{"compound": "Pb2Mo2NO5", "space_group": "P4/mmm", "method": "PBEsol", "softest optical mode frequency at q = 0 (negative if unstable) [1/cm]": -48.50}
{"compound": "tetragonal Ta₂LaSi₂C", "space_group": "P4/mmm, No. 123", "method": "HSE06", "remark": "doubtful: it includes the strain energy of another functional's geometry", "formation energy per atom [eV per atom]": -0.69}
{"compound": "tetragonal ScY₂BN₄", "space_group": "I4̄m2, No. 119", "method": "PBEsol", "formation energy per atom [eV per atom]": -0.97}
{"compound": "body-centered cubic V", "system": "-2% biaxial strain parallel to (111)", "method": "AM05", "density of states N(E) averaged over approximately EF ± 0.2 eV [states/eV per atom]": 1.738, "average vF [10⁵ m/s]": 3.996, "E_strain [meV atom⁻¹]": 3.824, "half-trace of the in-plane stress tensor (compression negative) [GPa]": -3.117}